With RPBE + defect scattering theory, we obtain for the defect formed when C substituted on the Ir site rearranges in IrAl3 [P63/mmc, no. 194] (remark: not checked against measurements; the lattice has imaginary phonons in one or more functionals; may not be converged with the cell's size; a host atom left its site as it relaxed; may depend on the cell's size) a residual resistivity in the dilute limit (averaged over directions) of 93.2 μΩ cm per at.%.
Calculations on one excess Ti atom in pentatitanium trisilicide (Ti5Si3) [P63/mcm, no. 193] (kick-out configuration on an Si site) with r2SCAN + defect scattering theory (remark: not checked against measurements; only the initial slope, as a whole at.% may add far less; less reliable, as a host atom has left its site) yield a residual resistivity in the dilute limit (averaged over directions) of 119 μΩ cm per at.%, a residual resistivity in the dilute limit (along a) of 151 μΩ cm per at.% and a residual resistivity in the dilute limit (along c) of 54.8 μΩ cm per at.%.
Calculations on the O-vacancy pair (O_i–Vac_Sc) in scandium trialuminide (Al3Sc) [Pm-3m, no. 221] with r2SCAN + defect scattering theory (remark: not checked against measurements) yield a residual resistivity in the dilute limit of 26.0 μΩ cm per at.%.
With RPBE + defect scattering theory, we obtain for the rearranged defect that replaces one Au with N in AuAl [P21/m] (cell with β = 92°) (remark: not checked against measurements; less reliable, as a host atom has left its site) a residual resistivity in the dilute limit (averaged over directions) of 24.8 μΩ cm per at.%.
Calculations on Cl on Al's site near Al on Ru's site in Al3Ru2 [I4/mmm, no. 139] with PBEsol + defect scattering theory (remark: not checked against measurements) yield a residual resistivity in the dilute limit (averaged over directions) of 58.2 μΩ cm per at.%.
Calculations on interstitial C next to a vacancy of Al in Al3Lu [Pm-3m] with LAK + defect scattering theory (remark: not checked against measurements) yield a residual resistivity in the dilute limit of 18.9 μΩ cm per at.%.
Calculations on an O interstitial defect (O_i) in Al3Pt2 [P-3m1, no. 164] (after kicking one platinum atom out of its site) with r2SCAN + defect scattering theory (remark: not checked against measurements; less reliable, as a host atom has left its site; spin-orbit coupling would change it) yield a residual resistivity in the dilute limit (averaged over directions) of 35.4 μΩ cm per at.%, a residual resistivity in the dilute limit (along a) of 27.7 μΩ cm per at.% and a residual resistivity in the dilute limit (along c) of 51.0 μΩ cm per at.%.
With r2SCAN + defect scattering theory, we obtain for the O-vacancy pair (O_i–Vac_Zr) in AlZr3 [Pm-3m, no. 221] (remark: not checked against measurements) a residual resistivity in the dilute limit of 45.8 μΩ cm per at.%.
Calculations on one excess Y atom in YAl2 [Fd-3m, no. 227] (kick-out configuration on an Al site) with RPBE + defect scattering theory (remark: not checked against measurements; less reliable, as a host atom has left its site) yield a residual resistivity in the dilute limit of 68.3 μΩ cm per at.%.
With r2SCAN + defect scattering theory, we obtain for off-center Cl on the Al site in ReAl6 [Cmcm, no. 63] (8g Wyckoff site of Al) (remark: not checked against measurements; only the initial slope, as a whole at.% may add far less) a residual resistivity in the dilute limit (averaged over directions) of 96.0 μΩ cm per at.%, a residual resistivity in the dilute limit (along a) of 155 μΩ cm per at.%, a residual resistivity in the dilute limit (along b) of 69.4 μΩ cm per at.% and a residual resistivity in the dilute limit (along c) of 63.8 μΩ cm per at.%.
With r2SCAN + defect scattering theory, we obtain for the O-vacancy pair (O_i–Vac_Al) in LaAl2 [Fd-3m, no. 227] (remark: not checked against measurements) a residual resistivity in the dilute limit of 48.5 μΩ cm per at.%.
Calculations on Cl at a vacancy of Al near Al on Zr's site in AlZr [Cmcm, no. 63] with PBEsol + defect scattering theory (remark: not checked against measurements; may depend on the cell's size) yield a residual resistivity in the dilute limit (averaged over directions) of 57.8 μΩ cm per at.%.
Calculations on interstitial H next to a vacancy of V in VSi2 [P6222] with r2SCAN + defect scattering theory (remark: not checked against measurements; only the initial slope, as a whole at.% may add far less) yield a residual resistivity in the dilute limit (averaged over directions) of 68.0 μΩ cm per at.%, a residual resistivity in the dilute limit (along a) of 86.5 μΩ cm per at.% and a residual resistivity in the dilute limit (along c) of 31.1 μΩ cm per at.%.
With PBEsol + defect scattering theory, we obtain for C at a vacancy of Cu near Cu on Al's site in Al3Cu2 [P-3m1, no. 164] (one Al(2d) atom replaced) (remark: not checked against measurements; may depend on the cell's size) a residual resistivity in the dilute limit (averaged over directions) of 36.0 μΩ cm per at.%.
Calculations on N at a vacancy of Pt near Pt on Al's site in platinum dialuminide (PtAl2) [Fm-3m, no. 225] with LAK + defect scattering theory (remark: not checked against measurements) yield a residual resistivity in the dilute limit of 18.1 μΩ cm per at.%.
Calculations on interstitial C next to a vacancy of Al in Al3Zr [I4/mmm] (vacancy on the 4c Al site, D023 structure) with RPBE + defect scattering theory (remark: not checked against measurements) yield a residual resistivity in the dilute limit (averaged over directions) of 19.9 μΩ cm per at.%.
With RPBE + defect scattering theory, we obtain for the rearranged defect that replaces one Al with C in lithium aluminide (LiAl) [Fd-3m, no. 227] (remark: not checked against measurements; may depend on the cell's size) a residual resistivity in the dilute limit of 176 μΩ cm per at.%.
Calculations on the Ti-vacancy pair (Ti_i–Vac_Ni) in nickel disilicide (NiSi2) [Fm-3m, no. 225] (in a hole beside the vacant site) with LAK + defect scattering theory (remark: not checked against measurements; the real crystal may never be dilute in its defects) yield a residual resistivity in the dilute limit of 23.3 μΩ cm per at.%.
With RPBE + defect scattering theory, we obtain for P on Si's site near Si on Co's site in CoSi [P213] (remark: not checked against measurements; only the initial slope, as a whole at.% may add far less; another form has nearly the same energy; may not be converged with the cell's size) a residual resistivity in the dilute limit of 3190 μΩ cm per at.%.